Simulation summary

r²SCAN+rVV10 with HSE06 band edges gives Si2N2O(110) covered by MgTiO3(01-12) a band offset VBM(MgTiO3) − VBM(Si2N2O) of -0.87 eV and a band offset CBM(MgTiO3) − CBM(Si2N2O) of -2.25 eV.
r²SCAN+rVV10 with HSE06 band edges gives YScO3(001) covered by HgCdTe2(100) [zincblende (110)] a band offset VBM(HgCdTe2) − VBM(YScO3) of 2.22 eV and a band offset CBM(HgCdTe2) − CBM(YScO3) of -3.65 eV.
r²SCAN+rVV10 with HSE06 band edges predicts that AlN(10-10) covered by MgSiAs2(100) has a band offset VBM(MgSiAs2) − VBM(AlN) of 2.67 eV and a band offset CBM(MgSiAs2) − CBM(AlN) of -1.22 eV.
r²SCAN+rVV10 with HSE06 band edges predicts that ZnAl2O4(110) covered by HgCdTe2(100) [zincblende (110)] has a band offset VBM(HgCdTe2) − VBM(ZnAl2O4) of 2.70 eV and a band offset CBM(HgCdTe2) − CBM(ZnAl2O4) of -2.91 eV.
r²SCAN+rVV10 with HSE06 band edges predicts that I41/amd HfSiO4(100) on Pnma Ca2GeO4(101) has a band offset VBM(HfSiO4) − VBM(Ca2GeO4) of -0.35 eV and a band offset CBM(HfSiO4) − CBM(Ca2GeO4) of 1.48 eV.
r²SCAN+rVV10 with HSE06 band edges predicts that BAs(110) covered by Mg2SiO4(010) has a band offset VBM(Mg2SiO4) − VBM(BAs) of -3.99 eV and a band offset CBM(Mg2SiO4) − CBM(BAs) of 1.04 eV.
r²SCAN+rVV10 with HSE06 band edges predicts that F-43m CdSe(110) on I-42d AgInSe2(110) (remark: not checked against measurements) has a band offset VBM(CdSe) − VBM(AgInSe2) of -0.32 eV and a band offset CBM(CdSe) − CBM(AgInSe2) of 0.19 eV.
r²SCAN+rVV10 with HSE06 band edges gives Fm-3m NaCl(110) on Pnma Bi2S3(100) a band offset VBM(NaCl) − VBM(Bi2S3) of -1.69 eV.
r²SCAN+rVV10 with HSE06 band edges predicts that monoclinic HfZrO4(102) [ferroelectric hafnia (210)] covered by CaSnF6(01-12) has a band offset VBM(CaSnF6) − VBM(HfZrO4) of -3.37 eV and a band offset CBM(CaSnF6) − CBM(HfZrO4) of -1.12 eV.
r²SCAN+rVV10 with HSE06 band edges predicts that MgRh2O4(110) covered by BiInO3(010) has a band offset VBM(BiInO3) − VBM(MgRh2O4) of -0.78 eV.
r²SCAN+rVV10 with HSE06 band edges gives ThO2(111) covered by BaCO3(100) a band offset VBM(BaCO3) − VBM(ThO2) of -0.34 eV and a band offset CBM(BaCO3) − CBM(ThO2) of -0.11 eV.
r²SCAN+rVV10 with HSE06 band edges predicts that MoSe2(0001) covered by ZnRh2O4(111) has a band offset VBM(ZnRh2O4) − VBM(MoSe2) of -0.60 eV and a band offset CBM(ZnRh2O4) − CBM(MoSe2) of 0.93 eV.